Computed values

Crystal  Symmetry  Functional  Remark  Result
Co2RhPt  P4/mmm  r2SCAN  -  d ln μ/d ln V of the magnetic moment μ 0.33; bulk modulus −V(∂P/∂V) 226 GPa
KSm(SO4)2·H2O  P21/c  r2SCAN shifted to the HSE06 gap  4f levels left out  direct optical absorption onset E_onset at 1 μm⁻¹ 7.97 eV; calculated absorption threshold measured from the band-gap energy 0.43 eV; direct optical absorption onset E_onset at 10 μm⁻¹ 8.11 eV; optical absorption coefficient for vertical transitions at a wavelength of 589 nm 0.00 per μm; ideal solar conversion efficiency of a 0.5 micron thick PV cell without phonon-assisted absorption 0.0 %
Ga2Al  P4/mmm  r2SCAN  -  N_4s(EF) of Ga in states/(eV·Ga atom) 0.10; N_4p(EF) of Ga in states/(eV·Ga atom) 0.35; N_3p(EF) of Al in states/(eV·Al atom) 0.15
BaNi2Al5  Immm  r2SCAN  -  N_5d(EF) of Ba in states/(eV·Ba atom) 0.31; N_3d(EF) of Ni in states/(eV·Ni atom) 0.27; N_3p(EF) of Al in states/(eV·Al atom) 0.25
Na3Pm2YSe6  C2/m  r2SCAN+rVV10  -  minimum yttrium–selenium bond distance d_min 2.87 angstrom; minimum promethium–selenium bond distance d_min 2.93 angstrom; minimum sodium–selenium bond distance d_min 3.00 angstrom
L21 Fe2ZrSi  -  r2SCAN  -  electron effective mass for density of states calculations 7.9 m_e; conduction band effective density of states Nc at 300 K 5.6e+20 cm^-3; E_CB2 − E_CB1 0.00 eV; hole eff. mass 0.70 m_e; density-of-states mass md* for holes 1.5 m_e; effective density of states in the valence band at 300 K 4.5e+19 cm^-3
AcAsO4  P21/c  r2SCAN  -  energy above the convex hull 0.0 meV atom⁻¹; cohesion energy 5.61 eV atom⁻¹; crystal density 6.80 g/cm³; ΔEf with SOC -2.643 eV atom⁻¹
MnPt9In2  P4/mmm  r2SCAN  -  DOS at the Fermi level (SOC included) 0.80 per eV per atom
La4NiAu3  Pmm2  r2SCAN  -  Fermi-level density of states 0.82 per eV per atom
SrAlB3O6F2  P21/c  r2SCAN  -  ΔEf -3.13 eV atom⁻¹
LaY2C6  C2/m  r2SCAN  -  bulk elastic modulus 110 GPa
SrRh6SiBi3  P-6m2  r2SCAN  -  Fermi-level density of states 0.34 per eV per atom
Y3ScCu2  Pmc21  r2SCAN  -  N_4d(EF) of Y in states/(eV·Y atom) 0.75; N_3d(EF) of Sc in states/(eV·Sc atom) 1.04; N_3d(EF) of Cu in states/(eV·Cu atom) 0.069
Sc5Ag4Au  P4/mmm  r2SCAN  -  elastic stiffness constant C11 125 GPa; elastic stiffness constant C12 78.8 GPa; elastic stiffness constant C13 78.2 GPa; elastic stiffness constant C33 124 GPa; elastic stiffness constant C44 49.3 GPa; elastic stiffness constant C66 48.9 GPa
RbLi6NbO6  R-3m  r2SCAN shifted to the HSE06 gap  -  direct optical absorption onset E_onset at 1 μm⁻¹ 5.68 eV; calculated absorption threshold measured from the band-gap energy 0.34 eV; direct optical absorption onset E_onset at 10 μm⁻¹ 5.77 eV; optical absorption coefficient for vertical transitions at a wavelength of 589 nm 0.00 per μm; ideal solar conversion efficiency of a 0.5 micron thick PV cell without phonon-assisted absorption 0.0 %
AgCoIrO6  P-31c  r2SCAN+U  -  magnitude of the Ir spin magnetic moment with spin-orbit coupling 0.38 Bohr magnetons
ZrNi2Ge2  P4/nmm  r2SCAN  -  unscreened Drude ħω_p 3.93 eV; minimum unscreened plasma energy over polarizations 3.71 eV; lowest plasmon energy 17.94 eV; solar absorptance of an opaque sample 46 %; T_vis of a 10 nm film 24 %; spectral width of the hyperbolic regime 0.00 eV
Mg3Al2Se6  R3  r2SCAN+rVV10 shifted to the HSE06 gap  -  direct optical absorption onset E_onset at 1 μm⁻¹ 3.50 eV; calculated absorption threshold measured from the band-gap energy 0.34 eV; direct optical absorption onset E_onset at 10 μm⁻¹ 4.46 eV; optical absorption coefficient for vertical transitions at a wavelength of 589 nm 0.00 per μm; ideal solar conversion efficiency of a 0.5 micron thick PV cell without phonon-assisted absorption 1.8 %
Nb3PtN  Cmcm  r2SCAN  -  DOS at the Fermi level (SOC included) 0.69 per eV per atom; cohesive energy Ec including the spin-orbit interaction 6.64 eV atom⁻¹
Ni2IrTe6  C2/m  r2SCAN+rVV10  -  number of 5p electrons per tellurium atom in filled states 4.1; mean energy of the filled tellurium 5p states measured from the Fermi level -3.62 eV
Zr4Co3Rh  R-3m  r2SCAN  -  N_4d(EF) of Zr in states/(eV·Zr atom) 0.75; N_3d(EF) of Co in states/(eV·Co atom) 0.24; N_4d(EF) of Rh in states/(eV·Rh atom) 0.19
MgTi4Ni5  P4/mmm  r2SCAN  metallic, and in good metals electrons carry most of the heat  Pugh's ratio B/G 3.29; compressional wave velocity 5.60 km/s; transverse sound velocity 2.60 km/s; Debye velocity 2.93 km/s; Debye temperature (ΘD) 366 K; κ_min 1.1 W m⁻¹ K⁻¹
ScRhCl6  C2  r2SCAN+rVV10  -  Bader volume averaged over Sc sites 9.5 Å3; Bader volume averaged over Rh sites 13.2 Å3; Bader volume averaged over Cl sites 27.4 Å3
K2LiScCl6  P21/c  r2SCAN+rVV10  -  electron effective mass 7.40 m_e
LiTlYBr5  C2/c  r2SCAN+rVV10  -  Bader volume averaged over Li sites 3.9 Å3; Bader volume averaged over Tl sites 33.8 Å3; Bader volume averaged over Y sites 14.7 Å3; Bader volume averaged over Br sites 41.3 Å3
CoRe2O8·4H2O  P-1  HSE06  -  calculated smallest direct band-gap energy Eg,dir 3.94 eV; calculated Eg^SOC 3.91 eV
Ag4CuCl5  R3m  HSE06  -  calculated band gap 1.83 eV
Pt6ZnSn  P4/mmm  r2SCAN  -  DOS at the Fermi level (SOC included) 0.68 per eV per atom
Ba12FeSi3S20  Pm  r2SCAN+rVV10  -  largest sphere-integrated spin magnetic moment 3.29 Bohr magnetons
La2TiPt3Si4  P-4m2  r2SCAN  -  number of 5d electrons per platinum atom in filled states 8.9; mean energy of the filled platinum 5d states measured from the Fermi level -4.17 eV; number of 3p electrons per silicon atom in filled states 2.9; mean energy of the filled silicon 3p states measured from the Fermi level -3.42 eV
Sr3MgZn2  P4/mmm  r2SCAN  -  magnitude of CQ(Zn) 0.577 MHz; highest Zn NQR frequency 0.173 MHz
Rb2PaTe3O12  R-3m  r2SCAN  -  absorption cross section per unit volume of a small sphere in water from 400 to 700 nm 3.0 μm²/μm³; absorption cross section per unit volume of a small sphere in water from 700 to 1350 nm 8.6 μm²/μm³